Mg atom inserted into amorphous Ta₅₀Si₂₀N₃₀, relaxation started from the biggest holes in the network, averaged over sites by PBEsol on r2SCAN geometries (remark: not checked against measurements; a learned potential made the glass) -> solution energy referenced to bulk Mg 0.80 eV
alpha-quartz SiO2 (P3221), interstitial Au, net spin 1 μB at charge +2 and 0 μB at charge +1 by DD-r2SCAN -> mass-weighted lattice relaxation ΔQ between the +2 and +1 charge states 3.23 amu^½ Å, max. atomic displacement, +2/+1 0.30 Å
gas-phase electron-impact dissociative ionization RuF₂(CO)₄ + e⁻ → CO⁺ + RuF₂(CO)₃ + 2e⁻ by r2SCAN-D4//ωB97X-D3(BJ) (remark: not checked against measurements) -> thermodynamic energy threshold E_thr at 0 K 14.83 eV
bare Mo(110), reaction MoO2Cl2 → MoO2Cl* + Cl* at a full inhibitor layer of aniline (bound by aniline → C6H6N* + ½ H2; 2.6 per nm²), less one molecule per cell,, 1.54 nm² cell by r2SCAN+rVV10 -> Bader net atomic charge of the reacting Cl at the saddle point -0.67 e
Ti5Ge3 (P63/mcm), r2SCAN structure by PBEsol + Boltzmann transport with a constant mean free path (remark: not checked against measurements) -> transverse orbital magnetoresistance ratio averaged over three axes for field times mean free path of 100 T nm 1.3 %, transverse orbital magnetoresistance ratio averaged over three axes for field times mean free path of 1000 T nm 34 %, orbital magnetoresistance with field parallel to current (average of three axes, B times mean free path = 100 T nm) 0.39 %, orbital magnetoresistance with field parallel to current (average of three axes, B times mean free path = 1000 T nm) 9.5 %
amorphous InGaZnO₄ with an unpassivated surface, etch step CH3F(g) → CH3 (on 1 O) + F (on 1 In and 1 Zn) (CH3F breaking its C-F bond), surface area of 1.16 nm² per cell by ωB97M-V//r2SCAN+rVV10 (remark: not checked against measurements; one patch of a glass that a learned potential made) -> adsorption energy before reaction (negative if bound) -0.82 eV, reaction energy ΔEr from the isolated reactants to the product -0.50 eV
a-Al₂O₃ with a surface OH coverage of 7.2 per nm², reaction C5H15N2OSi* + H* → C5H16N2OSi at a full inhibitor layer of tris(dimethylamino)(methyl)silane (bound by SiMe(NMe2)3 + H* → SiC5H15N2* + C2H7N; 1.8 per nm²), A = 1.11 nm² per cell by r2SCAN+rVV10 (remark: this method missed its lab check on layers' densities and losses; one patch of a glass that a learned potential made; the slab has a lower form) -> energy barrier to reaction 0.77 eV, ΔE_rxn (adsorbed products) 0.68 eV, ΔE_rxn to the separated products 1.91 eV, desorption energy E_des of the gas-phase product 1.23 eV
a-InGaZnO (In:Ga:Zn = 1:4:1), Ga atom (neighbours O at 1.80, 1.82, 1.83 and 1.94 Å; nearest metal Ga at 3.13 Å; 2.49 Å from the defect) at interstitial H (charge +1; as a hydroxyl; nearest metals Ga at 2.5 Å, Zn at 2.5 Å, In at 3.0 Å, Ga at 3.4 Å and In at 3.4 Å) by r2SCAN ΔSCF (remark: not checked against measurements; a learned potential made the glass; without the cell's charged background, about 0.2 eV higher per unit of positive charge) -> gallium 2p core-level binding energy minus its mean value in the film without defects -0.08 eV
bare W(110), (diisopropylamino)silane adsorbed on a full inhibitor layer of (dimethylamino)trimethylsilane (bound by SiMe3(NMe2) → SiC5H14N* + ½ H2; 2.0 per nm²), less one molecule per cell,, 1.48 nm² cell, gas at 10 Pa by transition-state theory on optB88-vdW//r2SCAN+rVV10 (remark: not checked against measurements; with estimated vibrations) -> log10 of the equilibrium fractional coverage of the molecular (non-dissociated) precursor state at 250 °C, ignoring its reactions 0.0
gaseous Fe(CO)4, name: tetracarbonyliron by ωB97M-V//ωB97X-D3(BJ) (remark: not checked against measurements; the double hybrid and the other functionals disagree; a ground state's spin is unsure) -> E(neutral) − E(anion) with both at the neutral equilibrium geometry 1.37 eV
Hf₄Al₃ (P6/mmm, #191), cell and coordinates from the r²SCAN meta-GGA by r2SCAN with spin–orbit coupling + Boltzmann transport with a constant mean free path (remark: the same calculation in r2SCAN missed its lab check; the mean Hall coefficient's sign depends on the scattering that is assumed; so anisotropic that a polycrystal's value can lie far from the mean) -> ordinary low-field Hall coefficient RH for B ∥ a at 295 K (negative for electrons) 4.13 ×10⁻¹⁰ m³/C, low-field ordinary RH (295 K, H ∥ c) -8.61 ×10⁻¹⁰ m³/C, ordinary Hall effect (OHE) coefficient averaged over orientations at 295 K (weak field, negative for electrons) -0.116 ×10⁻¹⁰ m³/C
free-standing (111) slab of polar orthorhombic (Pca21) HfO₂ with 3 cation layers, polar direction c, 45 Å² surface cell with 1 F⁻ attached to the positive face and 1 O exchanged for F on the negative face by r2SCAN+rVV10 (remark: not checked against measurements) -> ratio of mid-film to bulk polar displacement along the bulk polar direction 100 %, modulus of the in-plane polar displacement uIP (cations relative to anions, slab centre) 0.221 Å, u_cation − u_anion at the slab center, projected on the normal pointing to the positive face 0.184 Å
Ruddlesden-Popper Sr₃Ti₂O₇ with Sr-site Ba substitution (x = 4/2 per formula unit), lowest arrangement found, stress-free, space group Fmm2 by DFT-PBEsol (remark: not checked against measurements) -> lowest zone-center optical phonon frequency of the 24-atom cell without LO-TO splitting 71 cm⁻¹, maximum optical phonon frequency at Γ (24-atom cell, LO–TO splitting neglected) 780 cm⁻¹
clean (100) surface of germanium with p(2×2) ordering of buckled dimers, C atom (bonded to H and 2 C; one of 5 alike) of intact adsorbed aniline, θ = 0.78 nm⁻² by r2SCAN ΔSCF on r2SCAN+rVV10 geometries (remark: less sure, as electrons probably drifted into a level that the hole pulls down) -> C 1s BE (vs. E_vac of the adsorbate-free surface, one-point calibration to experiment) 289.95 eV
CH₃CH₂CH₂CH₃* dissociation to CH₃CH₂CH₂CH₂* + H* at the (111) surface of platinum by rev-vdW-DF2 -> C–H distance in the transition state, breaking bond 1.53 Å, transition-state imaginary-mode wavenumber with immobile slab atoms, sign dropped 928 cm⁻¹, total net Bader charge of the adsorbed species in the TS geometry 0.21 e, ZPE difference between transition state and initial state -0.12 eV
isolated neutral Zn–In atom pair, pair energy minus the sum of the isolated-atom energies, lowest state found by scalar-relativistic ωB97M-V (remark: not checked against measurements) -> interaction potential at an internuclear distance of 1.3 Å 43.67 eV, interaction potential at an internuclear distance of 1.4 Å 28.70 eV, interaction potential at an internuclear distance of 1.5 Å 19.03 eV, interaction potential at an internuclear distance of 1.6 Å 12.64 eV, interaction potential at an internuclear distance of 1.8 Å 5.585 eV, interaction potential at an internuclear distance of 2 Å 2.364 eV
GaN, As-As pair (As_N–As_N), charge 0, atom: Ga with 2 N at 1.91 Å and 2 As at 2.25 to 2.26 Å, 2.3 Å from the defect by r2SCAN ΔSCF (remark: such values missed their lab check, which had only other elements) -> Ga 2p BE shift vs. pristine crystal -0.32 eV, initial-state term of ΔEB(Ga 2p) (defective minus perfect crystal) 0.17 eV, ΔEB(Ga 2p) due to final-state effects (vs. the pristine host) -0.49 eV
the aqueous cleavage of the Si-O bond of SiF3-OSi(OH)3 (a cluster model of SiO2) by OH⁻ with N(CH3)4⁺, 3 further explicit waters, etchant at 1 mol/L, its parts already together, associative path by LC-ωPBE-D3(BJ)/SMD//B3LYP-D4 (remark: this method missed its lab check) -> ΔG‡ at 25 °C (maximum rise in G from the reactants or any prior minimum) 64.3 kJ/mol, common logarithm of the transition-state theory (TST) rate per bond per second with 1 molar pre-associated etchant at 25 °C 1.5
a-InGaZnO (In:Ga:Zn = 2:2:1), random atom, defect-free by LAK ΔSCF on r2SCAN geometries (remark: not checked against measurements; a learned potential made the glass) -> Ga 2p core-level shift (CLS) averaged over 16 sites and referenced to the mean Ga binding energy in the defect-free film -0.10 eV, Ga 2p BE shift vs. the defect-free film's Ga mean (lowest of 16 sites) -0.51 eV, highest Ga 2p core-level shift among 16 sites, relative to the mean Ga 2p binding energy of the defect-free film 0.26 eV, 1σ width of the Ga 2p core-level shift (CLS) distribution for 16 sites 0.18 eV, mean shift in Ga 2p core-electron binding energy (ΔCEBE) across the 9 sites whose first coordination shell is 4 O, measured from the Ga average in the defect-free film -0.08 eV, mean shift in Ga 2p core-electron binding energy (ΔCEBE) across the 7 sites whose first coordination shell is 5 O, measured from the Ga average in the defect-free film -0.13 eV
aqueous cleavage of the Si-Si bond of SiH3-SiH3 (a cluster model of silicon) by HF with HCl, 3 additional explicit water molecules, 1 M preassociated etchant, direct pathway without adduct formation by ωB97M-V/SMD//B3LYP-D4 (remark: this method missed its lab check) -> ΔG‡ at 25 °C (maximum rise in G from the reactants or any prior minimum) 114.4 kJ/mol, common logarithm of the transition-state theory (TST) rate per bond per second with 1 molar pre-associated etchant at 25 °C -7.3
AlN, Ge on the N site (Ge_N), charge +2, spin 3/2, about C3v symmetry, nucleus: N with 4 Al at 1.84 to 1.90 Å, 3.37 Å from the atom with the most spin, mean of 3 alike by PBEsol on HSE06 geometries -> ¹⁴N isotropic hyperfine coupling constant 2.11 MHz, axial part b of the ¹⁴N hyperfine interaction (A∥ = a_iso + 2b) 0.92 MHz, ¹⁴N NQCC 0.20 MHz, site spin magnetisation (Voronoi-cell integration) 0.052 electrons
splitting of a free SnOBr molecule into neutral SnO and Br fragments by PBE0-D3(BJ)//ωB97X-D3(BJ) (remark: not checked against measurements) -> bond dissociation energy at 0 K 1.60 eV
a-Ga-Zn-O (cation ratio Ga:Zn = 1:5), Zn atom (bonded to 4 O; 3.52 Å from the defect) at interstitial H (charge -1; as H on metal; nearest metals Zn at 1.7 Å, Zn at 2.0 Å, Zn at 2.2 Å, Zn at 3.0 Å and Ga at 3.2 Å) by LAK on r2SCAN geometries (remark: such values missed their lab check; a learned potential made the glass; usually not the lowest form at this charge) -> ⁶⁷Zn quadrupole coupling constant (C_Q) -11.7 MHz
atomic Mo adsorbed on Mo/Si-terminated tetragonal MoSi2(110) by rev-vdW-DF2 -> d(Mo_ads–Si_surf), shortest 2.33 Å, shortest Mo(adsorbate)–Mo(surface) bond length 2.38 Å